Computed values

According to DFT (r2SCAN), CaYAuGe(110) surface (F-43m) (10.1 Å thick) has a surface energy of 0.82 J/m2.

According to PBEsol+DMFT, ScRhGe(010) surface (Pnma) (4.1 Å thick) has a largest lasting moment of a d shell in the paramagnet of 0.043 μB and a largest instantaneous moment of a d shell of 1.180 μB.